Simulation summary

At the r²SCAN on an unrelaxed geometry taken from a crystal level, gaseous Fe(tmeda)(hfac)2 (from the crystal with space group C2/c, 2 formula units per primitive cell) shows an energy of the S = 0 state relative to the S = 2 state of 95 kJ/mol and an energy of the S = 1 state relative to the S = 2 state of 98 kJ/mol.